Calculated properties

In1 Pt1 Zn1 (F4̄3m), (110) slab, 8.7 Å thin film / HSE12s+SOC (remark: doubtful: it includes the strain energy of another functional's geometry) / surface formation energy 0.97 J/m²
Ag2 Al5 Ni1 (R3m), (112̄0) slab, 4.3 Å thin film / DFT-HSE06 (remark: doubtful: it includes the strain energy of another functional's geometry) / surface formation energy 0.97 J/m²